First-principles data

Task: estimate the HSE06 on r2SCAN+rVV10 geometries result for a free-standing (100) film of 8 cation layers cut from tetragonal (P42/nmc) Hf0.5Zr0.5O2 (indexed on a 3.6 × 3.6 × 5.2 Å cell, Hf and Zr in alternate planes, with 1 × (3 O replaced by 2 N) on each face per 37 Å² cell) (remark: not checked against measurements; it may have no barrier to the lower form; only metastable; the k-mesh can miss a band edge).
Answer: electron affinity (from the bulk band edge, face with the higher vacuum level) 1.14 eV and electron affinity (from the bulk band edge, face with the lower vacuum level) 0.90 eV

Task: estimate the HSE06 on r2SCAN+rVV10 geometries result for a t-HfO$_2$ (112) slab in vacuum (P42/nmc, 8 cation layers) (+3% biaxially strained bare slab, indexed to a 3.6 × 3.6 × 5.2 Å cell) (remark: not checked against measurements; it may have no barrier to the lower form; only metastable; the k-mesh can miss a band edge).
Answer: electron affinity (from the bulk band edge, mean of both faces) 0.81 eV

Q: What does one-shot HSE06 on r2SCAN+rVV10 orbitals and geometries give for a substrate-free brookite-type TiO$_2$ film ((111) orientation, 4 cation layers) (indexing cell 9.2 Å × 5.4 Å × 5.1 Å, H$_2$O uptake of 4 per 74 Å² per side) (remark: not checked against measurements; sensitive to the arrangement of H; one-shot gaps come out too wide in this compound; the k-mesh can miss a band edge)?
A: The electron affinity (from the bulk band edge, mean of both faces) is 3.14 eV.